RPBE//rev-vdW-DF2 predicts that the reaction RhCl(CO)* → RhCl* + CO* on Si-terminated MnP-type RhSi(011) (axes b < a < c) (remark: the barrier may be far too high, as the path may not begin at the reactant's lowest pose) has an activation barrier relative to the adsorbed reactant of 0.83 eV.
r2SCAN+rVV10//rev-vdW-DF2 gives cleavage of hydrogen from surface-bound CH₃CHC, with CH₂CHC and H both staying adsorbed, on C54-TiSi₂(111) terminated by silicon (remark: the same calculation in rev-vdW-DF2 missed its lab check) an activation barrier relative to the adsorbed reactant of 1.34 eV.
optB88-vdW//rev-vdW-DF2 gives Al(CH₃)Cl(a) → AlCl(a) + CH₃(a) at the Al-terminated Al₃Ti(110) surface (remark: the same calculation in rev-vdW-DF2 missed its lab check; the top lies below the separated reactants or products) an activation barrier relative to the adsorbed reactant of 0.45 eV.
r2SCAN+rVV10//rev-vdW-DF2 predicts that the reaction Al(Me-amd)I2* → AlI2* + Me-amd* on Al/Co-terminated CoAl(110) (Me-amd: N,N'-dimethylacetamidinate) (remark: the same calculation in rev-vdW-DF2 missed its lab check; an adsorbate has partly split; the energy of spin polarization is rev-vdW-DF2's; close to its periodic image, so may depend on the cell's size; only an estimate, as no saddle converged; the slab's lower magnetic state isn't used; further bonds break past the saddle) has an activation barrier relative to the adsorbed reactant of 2.84 eV.
RPBE//rev-vdW-DF2 gives iodine transfer from adsorbed SiI₂OCH(CH₂N(CH₃)₂)(CH₃) to the Ni-terminated δ-Ni₂Si(100) surface (b < a < c cell) leaving adsorbed SiIOCH(CH₂N(CH₃)₂)(CH₃) an activation barrier relative to the adsorbed reactant of 0.14 eV.
optB88-vdW//rev-vdW-DF2 gives the reaction Ta(N(CH3)2)2* → Ta(N(CH3)2)* + N(CH3)2* on Al-terminated Al3Ta(110) (remark: the same calculation in rev-vdW-DF2 missed its lab check) an activation barrier relative to the adsorbed reactant of 1.06 eV.
rev-vdW-DF2 predicts that the reaction CCCC* → 2 C2* on Al-terminated θ-CuAl2(001) (remark: this method missed its lab check; the surface itself rearranges) has an activation barrier relative to the adsorbed reactant of 1.16 eV.
rev-vdW-DF2 predicts that cleavage of CH₂NH₂* into CH₂* and NH₂* on IrSi(011) terminated by Si (axis convention b < a < c) (remark: this method missed its lab check) has an activation barrier relative to the adsorbed reactant of 0.70 eV.
rev-vdW-DF2 predicts that the reaction BH3* → BH2* + H* on Mo(111) (remark: this method missed its lab check) has an activation barrier relative to the adsorbed reactant of 0.27 eV and a transition-state energy referenced to the vapor-phase reactant of -2.57 eV.
rev-vdW-DF2 predicts that the reaction Mo((CH3)3CN)* → Mo* + (CH3)3CN* on Si-terminated tetragonal MoSi2(112) (remark: this method missed its lab check; a much lower path may exist) has an activation barrier relative to the adsorbed reactant of 1.64 eV.
RPBE//rev-vdW-DF2 gives dissociation of adsorbed N₂ into 2 N adatoms on the Si-terminated CoSi₂(111) surface (remark: the surface itself rearranges; a much lower path may exist) an activation barrier relative to the adsorbed reactant of 2.96 eV and a transition-state energy referenced to the vapor-phase reactant of 3.00 eV.
r2SCAN+rVV10//rev-vdW-DF2 predicts that the reaction Ru(CO)2* → Ru(CO)* + CO* on Ru(0001) precovered with 3.9 N per nm² (1.02 nm² cell) (remark: the same calculation in rev-vdW-DF2 missed its lab check on clean surfaces' barriers; the barrier may be too high, as the path starts above the reactants' lowest state; the search may have missed a lower arrangement of the layer) has an activation barrier relative to the adsorbed reactant of 0.64 eV, an ETS − E(separately adsorbed products) of 0.41 eV and an ETS(covered) − ETS(clean), both relative to the gas phase of 0.80 eV.
optB88-vdW//rev-vdW-DF2 predicts that the reaction Al(EtCp)(CH3)* → Al(EtCp)* + CH3* on Al/Ni-terminated NiAl(110) (remark: the same calculation in rev-vdW-DF2 missed its lab check) has an activation barrier relative to the adsorbed reactant of 0.33 eV.
optB88-vdW//rev-vdW-DF2 predicts that *CHC(CF₃)O → *CC(CF₃)O + *H over Rh(111) (remark: the same calculation in rev-vdW-DF2 missed its lab check) has an activation barrier relative to the adsorbed reactant of 0.59 eV.
RPBE//rev-vdW-DF2 predicts that the reaction CHOH* → HCO* + H* on Si-terminated Mo3Si(110) has an activation barrier relative to the adsorbed reactant of 0.68 eV.
r2SCAN+rVV10//rev-vdW-DF2 predicts that the reaction Ni(dmap)* → Ni(CH3N(CH3)CHCH(CH3)O)* + H* on Si-terminated NiSi2(111) (dmap: 1-dimethylamino-2-propoxide) (remark: the same calculation in rev-vdW-DF2 missed its lab check; the barrier may be too low, as DFT didn't follow the whole path) has an activation barrier relative to the adsorbed reactant of 1.95 eV.